{"formula": "VMo2S4", "sg": "C2/m", "xc": "r²SCAN", "remark": "not the ground state", "mean nearest-neighbour (NN) distance of molybdenum for a coordination number of 6 [Å]": 2.479}